Simulation summary

Q: What does r2SCAN+rVV10 give for a surface Al atom (bonded to 3 N, and to O of the adsorbate; 1.8 Å below the adsorbate-free surface's top heavy atom) beside intact adsorbed H2O on (0001) surface of AlN with three fluorine atoms for every four outermost aluminum atoms (coverage 1.00 per nm²) (remark: the slab has an unscreened polarization field; a bond of the surface opens)?
A: The shortest Al–N bond length is 1.88 Å, the Al-N bond length (max) is 1.89 Å and the bond length between surface Al and adsorbate O is 1.85 Å.